{"compound": "gaseous NClBr⁺", "system": "singlet, cation of: bromochloronitrogen", "method": "ωB97X-D3(BJ)", "N Hirshfeld charge [e]": 0.07, "Cl Hirshfeld charge [e]": 0.42, "Br Hirshfeld charge [e]": 0.51}
{"compound": "H interstitial near the SiO2/Si(001) interface (model 2)", "system": "0.1 Å into the Si from interface 2, bonded to 2 Si at charge +1, bonded to 1 Si at charge -1", "method": "HSE06 hybrid DFT", "remark": "one site in one model", "net spin magnetic moment in charge state -1 [μB]": 0.00, "length of the shortest bond formed by the H atom, with Si, charge state -1 [Å]": 1.476, "net atomic charge on the H atom from IAO population analysis, charge state -1 [e]": -0.14}
{"compound": "monoclinic La4Si4I3", "space_group": "C2/m, monoclinic", "system": "r2SCAN structure, axes b < c < a", "method": "LAK + Boltzmann transport with a constant mean free path", "remark": "not checked against measurements; without dispersion, so weakly bound layers or chains may lie too far apart", "relative resistivity change in a transverse magnetic field (orbital effect, averaged over three axes, B times mean free path of 100 T nm) [%]": 4.2, "relative resistivity change in a transverse magnetic field (orbital effect, averaged over three axes, B times mean free path of 1000 T nm) [%]": 110, "relative resistivity change from orbital motion in a longitudinal magnetic field, averaged over three axes at Bℓ = 100 T nm [%]": 2.8, "relative resistivity change from orbital motion in a longitudinal magnetic field, averaged over three axes at Bℓ = 1000 T nm [%]": 39}
{"compound": "gas-phase dissociation AlMe(NMe2) → AlMe + NMe2", "method": "ωB97M-V//ωB97X-D3(BJ)", "remark": "not checked against measurements", "bond dissociation energy D_0 [eV]": 2.21}
{"compound": "gas-phase reaction of CuI with SiH2Cl2 giving the oxidative-addition product Cu(SiH2Cl)ClI", "method": "ωB97X-D3(BJ)", "remark": "a species has a lower, rearranged form; a species is a high-lying triplet, not what would really form", "ΔS of reaction at 1 bar and 298 K [J/(mol K)]": -120.7, "change in zero-point energy on reaction [kJ/mol]": -2.8}
{"compound": "Cu2O(100) with 5.6 bridging OH per 100 Å² (model for the native oxide on copper)", "system": "reaction Mo(C6H6)2 → Mo(C6H6)* + C6H6, 1.43 nm² cell", "method": "optB88-vdW//r2SCAN+rVV10", "remark": "not checked against measurements; a structure isn't fully relaxed", "reaction energy to the fully separated products, referenced to the separated reactants [eV]": 0.18, "reaction energy including product desorption, relative to the separated reactants, with the surface annealed [eV]": -0.09}
{"compound": "an isolated pair of neutral Co and Se atoms", "system": "lowest electronic state found, relative to the separate atoms", "method": "scalar-relativistic ωB97M-V", "remark": "not checked against measurements", "pair interaction energy at an interatomic distance of 1.2 Å [eV]": 37.15, "pair interaction energy at an interatomic distance of 1.3 Å [eV]": 22.49, "pair interaction energy at an interatomic distance of 1.4 Å [eV]": 12.79, "pair interaction energy at an interatomic distance of 1.5 Å [eV]": 6.556, "pair interaction energy at an interatomic distance of 1.6 Å [eV]": 2.586, "pair interaction energy at an interatomic distance of 1.8 Å [eV]": -1.354}
{"compound": "gas-phase reaction [InPh3]2 → 2 InPh3", "method": "a collision-limit estimate on r2SCAN-D4//PBE0-D3(BJ)", "remark": "not checked against measurements", "log₁₀ of the upper-bound high-pressure-limit rate coefficient in s⁻¹ at 200 °C": 9.5, "log₁₀ of the upper-bound high-pressure-limit rate coefficient in s⁻¹ at 300 °C": 11.4, "log₁₀ of the upper-bound high-pressure-limit rate coefficient in s⁻¹ at 400 °C": 12.6}
{"compound": "gaseous TiH3Cl", "system": "name: chlorotrihydridotitanium", "method": "ωB97M-V without VV10//ωB97X-D3(BJ)", "dipole moment [D]": 0.65}
{"compound": "2H-WS2", "space_group": "P63/mmc", "system": "Ga on W's site", "method": "HSE06 hybrid DFT", "remark": "a lower state may be missing; not checked against measurements", "most positive thermodynamically stable charge state [e]": 0.00}
{"compound": "antiperovskite AlLa3C", "system": "r2SCAN structure", "method": "LAK + Boltzmann transport with a constant mean free path", "remark": "not checked against measurements", "relative resistivity change in a transverse magnetic field (orbital effect, averaged over three axes, B times mean free path of 100 T nm) [%]": 6.8, "relative resistivity change in a transverse magnetic field (orbital effect, averaged over three axes, B times mean free path of 1000 T nm) [%]": 120, "relative resistivity change from orbital motion in a longitudinal magnetic field, averaged over three axes at Bℓ = 100 T nm [%]": 3.8, "relative resistivity change from orbital motion in a longitudinal magnetic field, averaged over three axes at Bℓ = 1000 T nm [%]": 28}
{"compound": "dissociative electron attachment to gas-phase Ge(SiH3) giving Ge⁻ + SiH3", "method": "B2GP-PLYP-D3(BJ)//ωB97X-D3(BJ)", "remark": "not checked against measurements", "minimum energy thermochemically required for the reaction at 0 K [eV]": 1.18}
{"compound": "amorphous HfO2 with 6.7 OH per nm²", "system": "reaction O-H* + InMe3 → O-InMe2* + CH4 (InMe3 = trimethylindium), 1.19 nm² cell, gas at 10 Pa", "method": "transition-state theory on rev-vdW-DF2//r2SCAN+rVV10", "remark": "this method missed its lab check on sticking probabilities; one patch of a glass that a learned potential made", "activation energy for reaction out of the adsorbed state from the Arrhenius equation at 250 °C [eV]": 0.29, "log k (base 10, k in s⁻¹) for the surface reaction from the adsorbed state at 250 °C": 9.7, "log10 of the rate constant of the reverse reaction in s⁻¹ at 250 °C": 0.5, "decadic logarithm of the reaction probability per incident molecule at 250 °C": -0.5}
{"compound": "an O vacancy near the interface of amorphous HfO2 on amorphous In3GaZn2O8", "system": "4.3 Å into the amorphous HfO2 from interface 2, at a site bonded to 3 Hf, Fermi level at the VBM of amorphous In3GaZn2O8, against O2 molecules", "method": "HISS", "remark": "one site in one model; not checked against measurements", "ΔE_f, charge state 0 [eV]": 7.04}
{"compound": "gas-phase dissociative ionization e⁻ + WOF4(NHMe2) → WF4(NHMe2)⁺ + O + 2 e⁻", "method": "PBE0-D3(BJ)//ωB97X-D3(BJ)", "remark": "not checked against measurements", "minimum energy thermochemically required for the reaction at 0 K [eV]": 14.18}
{"compound": "the gas-phase ligand exchange AlH(CH3)2 + SiH3N(CH3)2 → AlH(N(CH3)2)(CH3) + SiH3CH3", "method": "ωB97M-V//ωB97X-D3(BJ)", "remark": "not checked against measurements", "ΔH_rxn at 298 K [kJ/mol]": -49.5, "Δ_rG(100 °C, 1 bar) [kJ/mol]": -40.1, "Δ_rG(200 °C, 1 bar) [kJ/mol]": -37.9, "Δ_rG(300 °C, 1 bar) [kJ/mol]": -35.8, "Δ_rG(400 °C, 1 bar) [kJ/mol]": -33.7}
{"compound": "In-Ga-O in the amorphous phase (In:Ga at. ratio 3:1)", "system": "O atom (bonded to 2 In and 1 Ga; 3.12 Å from the defect) at interstitial H (charge +1; as a hydroxyl; nearest metals In at 2.8 Å, Ga at 2.9 Å, In at 2.9 Å, In at 3.1 Å and In at 3.1 Å)", "method": "HSE06 on r2SCAN geometries", "remark": "such values missed their lab check; a learned potential made the glass; includes a lasting rearrangement of the glass; the sign means little, as η is near 1", "¹⁷O QCC (C_Q) [MHz]": 4.97}
{"compound": "TiCl4 adsorbate on the Si termination of TiSi(210) (axis convention b < c < a)", "method": "rev-vdW-DF2", "change in zero-point energy upon adsorption [eV]": 0.02, "total net Bader charge summed over the adsorbate atoms [e]": -0.84, "Δφ on adsorption at 0.97 nm² per adsorbate [eV]": 0.78, "ω_max of the adsorbate (harmonic) [cm⁻¹]": 387}
{"compound": "isolated neutral He–Pt diatomic system", "system": "lowest electronic state found, head-on collision, by centre-of-mass energy", "method": "scalar-relativistic r2SCAN", "remark": "not checked against measurements", "r_min(E = 300 eV) [Å]": 0.4754, "r_min(E = 1000 eV) [Å]": 0.3029, "r_min(E = 3000 eV) [Å]": 0.1854}
{"compound": "Si2N2O", "space_group": "Cmc21", "system": "Sn migration by the interstitial mechanism, path: the lowest for long-range travel along one line, charge 0", "method": "HSE06 hybrid DFT", "remark": "not checked against measurements", "ΔP_min, lowest principal value of the transition-state elastic dipole tensor less the orientational average of the ground-state one (P > 0 for expansion) [eV]": 0.2, "ΔP_2 (ΔP_1 ≤ ΔP_2 ≤ ΔP_3), principal values of the saddle-point elastic dipole minus the orientation-averaged ground-state dipole, positive = expansive [eV]": 5.5, "maximum eigenvalue of the elastic dipole difference P_saddle − ⟨P_gs⟩, with ⟨ ⟩ the average over orientations (positive = expansive) [eV]": 15.5}
{"compound": "the gas-phase reaction Al(CH3CH(CH2)CH3)2F → AlF + CH3CH(CH3)CH2CH2CH(CH3)CH3", "method": "rev-vdW-DF2//PBE0-D3(BJ)", "remark": "not checked against measurements", "enthalpy of reaction at 298 K [kJ/mol]": 64.7}
{"compound": "reaction Al(hfac)(CH3)2* → Al(CH3)2* + hfac* on Rh(111)", "system": "hfac: hexafluoroacetylacetonate", "method": "harmonic transition-state theory on rev-vdW-DF2", "remark": "this method missed its lab check on barriers; a bond is so stretched that an adsorbate may be little more than its pieces; DFT didn't follow the whole path", "log10 of the forward rate constant in s⁻¹ at 200 °C": 2.6, "log10 of the forward rate constant in s⁻¹ at 300 °C": 4.6, "log10 of the forward rate constant in s⁻¹ at 400 °C": 6.0}
{"compound": "GaAs", "system": "Se(As), charge +1, no free-carrier scattering, 1e20 defects/cm³", "method": "HSE06 (partly with r2SCAN force constants) + T-matrix and Boltzmann transport", "remark": "the same calculation in r2SCAN missed its lab check on dopants that give free carriers; the defect's scattering is probably a little low", "lattice thermal conductivity suppression (1 − κ_L/κ_L,0) at room temperature [%]": 11, "increase in inverse thermal conductivity at room temperature [m K/kW]": 2.6}
{"compound": "(001) face of silicon (2×1 structure, rest of the surface covered with H)", "system": "band of the antisymmetric deformation of SiH3 bonded to Si (mixed with the antisymmetric deformation of SiH3 bonded to Ge; 2 modes per cell) at the reacting site after the step Si2H6(g) → SiH3* + SiH3* (at the two atoms of one dimer (bare Si and bare Ge)), 2.4 nm² cell", "method": "r2SCAN+rVV10", "remark": "the product may have lower forms", "relative contribution of the named vibration to the band [%]": 55}
{"compound": "glassy In2O3", "system": "O atom (bonded to 4 In; 3.83 Å from the defect) at interstitial H (charge -1; as a hydroxyl; nearest metals In at 2.2 Å, In at 2.4 Å, In at 2.5 Å, In at 3.0 Å and In at 3.4 Å)", "method": "LAK on r2SCAN geometries", "remark": "such values missed their lab check; a learned potential made the glass; it may ionize in a larger cell; metals trap two of the electrons, and in HSE06 such forms are almost never as stable as charge +1; the sign means little, as η is near 1", "¹⁷O QCC (C_Q) [MHz]": -2.11}
{"compound": "the reaction Al(CH3CH(CH2)CH3)F* → Al(CH3CH(CH2)CH3)* + F* on Al-terminated Al3Ti(110)", "method": "r2SCAN+rVV10//rev-vdW-DF2", "remark": "the same calculation in rev-vdW-DF2 missed its lab check", "E_TS − E_IS, with the adsorbed reactant as initial state [eV]": 0.60}
{"compound": "GaF3 + SiH2Cl2 → GaHF2 + SiHCl2F (gas-phase ligand exchange)", "method": "ωB97X-D3(BJ)", "length of the newly formed Ga–H bond in the first product [Å]": 1.54, "Mayer bond index for the Ga-H bond formed in the first product": 0.97, "charge on Ga in the first product from Hirshfeld population analysis [e]": 0.68, "Si-F bond length in the second product (bond formed by the reaction) [Å]": 1.59, "MBO of the newly formed Si–F bond in product 2": 1.15, "Hirshfeld charge of the silicon atom in the second product [e]": 0.43}
{"compound": "amorphous InGaZnO4 quenched at 3 K/ps", "system": "O atom (bonded to 1 Ga and 2 Zn; 3.75 Å from the defect) at interstitial H (charge +1; as a hydroxyl; nearest metals Ga at 2.5 Å, Ga at 2.6 Å, In at 2.6 Å, In at 2.7 Å and In at 2.7 Å)", "method": "r2SCAN meta-GGA", "remark": "such values missed their lab check; a learned potential made the glass", "¹⁷O QCC (C_Q) [MHz]": 5.55, "asymmetry parameter of the nuclear quadrupole interaction": 0.45}
{"compound": "α-cristobalite SiO2(101) with 4.9 Si-H per nm²", "system": "etch step (*O)3SiH + HCl(g) → (*O)2SiHCl + *OH (HCl breaking the Si-O back bond), 1.63 nm² cell", "method": "r2SCAN+rVV10", "remark": "not checked against measurements", "initial-state adsorption energy E_ad (negative for binding) [eV]": -0.27, "energy change on forming the product from the separated reactants [eV]": 0.67, "reaction energy from separated reactants to product at the most favorable site found [eV]": 0.11}
{"compound": "amorphous HfO2 on an amorphous InGaZnO4 substrate", "system": "added F atom (bonded to 2 Hf at 2.04 to 2.11 Å with an angle of 131°; 2.4 Å into the amorphous HfO2 from the interface) at an O vacancy with added 2 F (charge 0; 0.8 Å into the amorphous HfO2 from the interface) in a stack", "method": "HSE06 hybrid DFT", "remark": "one small model of the interface; includes a wider rearrangement of the stack; atoms move off their sites", "IAO partial charge on F in the ground state [e]": -0.48}
{"compound": "N on O's site with added H near the interface of amorphous SiO2 on amorphous InGaZnO4 (model 2)", "system": "1.5 Å into the amorphous InGaZnO4 from interface 1", "method": "r2SCAN meta-GGA", "remark": "one site in one model; the passivant doesn't stay bonded at the defect; its depth differs with its charge; this method missed its lab check", "r(O-H) at charge +4 [Å]": 0.976, "harmonic ν(O-H) at charge state +4 [cm⁻¹]": 3534, "anharmonic O-H stretch wavenumber, charge state +4 [cm⁻¹]": 3310, "harmonic vibrational frequency of the O-D stretch, charge +4 [cm⁻¹]": 2573, "anharmonic O-D stretching frequency, charge state +4 [cm⁻¹]": 2455}
{"compound": "gaseous BClI", "system": "name: chloroiodoboron", "method": "ωB97X-D3(BJ)", "B Hirshfeld charge [e]": 0.03, "Cl Hirshfeld charge [e]": -0.03, "I Hirshfeld charge [e]": 0.00, "Hirshfeld spin on B": 0.71, "Hirshfeld spin on Cl": 0.13, "Hirshfeld spin on I": 0.17}